Simulation summary

CsAcSSe [R3m], neutral interstitial H atom (H_i), 28-atom cell by DD-RSH-CAM -> calculated largest gap near EF 2.505 eV, calculated HOMO-LUMO gap 2.505 eV, maximum site-projected spin moment 0.208 Bohr magnetons
Rh2Ga5 [C2/c] by PET-OMAD-S (machine-learned potential) -> formation energy per atom -0.48 eV/atom
ScInCrF6 [C2], (1 0 0) slab, 8.7 Å film by r²SCAN -> EA 3.08 eV
Ba2IrO6 [Fm-3m] by PBEsol -> mean atomic volume 14.6 Å³/atom
zinc orthovanadate [Cmce], substitutional P on the Zn site (P_Zn) (site 1 of 2), 1 in 6 by DD-RSH-CAM -> total magnetic moment per cell 3 Bohr magnetons, maximum site-projected spin moment 1.227 Bohr magnetons
VNbW2O10 [P4mm] by PBEsol+DMFT -> long-time d-shell moment in the paramagnet (maximum over sites) 0.818 Bohr magnetons, largest instantaneous d-shell magnetic moment 1.575 Bohr magnetons
Mg6S5Se [C2/m], (010) surface, 11.1 Å film by SCAN+rVV10 -> surface energy 1.18 J m⁻²
Ge5S2Se2Te [R3m] by PET-OMat-S (machine-learned potential) -> formation energy per atom -0.18 eV/atom
In3GaTe3Se [Pm] by r2SCAN+D3(BJ) -> CBM effective mass 0.15 m_0
YPd2Si [Pnma], (1 0 0) slab, 10.9 Å film by rMS-RPBEl -> average DOS within approximately ±0.2 eV of the Fermi level 0.565 states/eV per atom
ordered Hf0.5Ti0.5Rh3 [P4/mmm], neutral Rh antisite on the Ti site (RhTi), 32-atom cell by r2SCAN+rVV10+SOC -> average DOS within approximately ±0.4 eV of the Fermi level 0.825 states/eV per atom
ScInTe3 [Cmc21], sheet, 1 layer by rVV10 -> ionisation energy 5.27 eV
SnGeSi12 [R3m], neutral interstitial O atom (O_i), 56-atom cell, from the pure elements by HSE06 (remark: doubtful: it includes the strain energy of another functional's geometry) -> E_f -2.61 eV
Nb6Si5 [C2/c], neutral Nb vacancy (5-fold site), 44-atom cell, Si-rich by HSE06 (remark: doubtful: it includes the strain energy of another functional's geometry) -> E_f 1.61 eV
VCo3 [Pm-3m], Bi substituting for V, 1 in 8 by PBEsol -> average DOS within approximately ±0.4 eV of the Fermi level 1.097 states/eV per atom
ErAgTe2 [P-42_1m] by PET-OMat-S (machine-learned potential) -> mean atomic volume 29.3 Å³/atom